Crystal; Symmetry; Case; Theory; Remark; Result
NaRbBi2Se4; No. 5; -; SevenNet-0 (machine-learned potential); -; lowest zone-centre optic mode frequency (negative when imaginary) -28.65 1/cm
Ba2SbBr; No. 166; -; PET-OMAD-S (machine-learned potential); without LO-TO splitting; highest optical phonon frequency at Γ 113 1/cm
Al2AsSb; R3m; -; GGA-PBEsol; -; "hole effective mass mh* harmonically averaged over directions 0.191 mₑ; shear modulus (VRH average) 32.86 GPa; Hill-averaged Young's modulus 83.52 GPa; elastic stiffness coefficient c11 109.4 GPa; elastic stiffness coefficient c12 37.85 GPa"
InGa2P3; P3m1; -0.8% biaxial strain in the (0001) plane; HSE; -; calculated minimum vertical band gap 1.918 eV
GaAl2P2As; No. 119; +3% uniaxial deformation along [110]; GFN1-xTB (tight binding); -; atomic volume 22.0 Å3/atom
Hf2ZrSnSe8; P3m1; -; r2SCAN+D3(BJ); -; atomic volume 25.6 Å3/atom
Be2SeTe; No. 122; -; B3PW91; -; calculated minimum vertical band gap 3.395 eV
TiRh4Al3; No. 139; -; r2SCAN+SOC; -; DOS near EF (about ±0.2 eV) 0.580 states/eV per atom
beta-SeO2; Pmc21; +1.6% biaxial strain in the (001) plane, other dimensions held; rVV10; -; "strain energy per atom 2.058 meV atom⁻¹; avg. in-plane stress (+ = tension) 1.344 GPa"
Li2AgPSe4; No. 121; -; GGA-PBEsol; -; compression modulus 36 GPa
half-Heusler TiIrAs; No. 216; P = 2 GPa; vdW-DF-C09; -; atomic volume 16.9 Å3/atom
Ta5Cu; No. 123; -; GGA-PBEsol; -; atomic volume 16.6 Å3/atom